Formula, System, Method, Remark, γ (relative to bulk and molecular H₂) [J/m^2]
hexagonal-diamond Ge(112̄0) surface, "film thickness: 6.0 Å, termination: H", r2SCAN, doubtful: it includes the strain energy of another functional's geometry, 0.360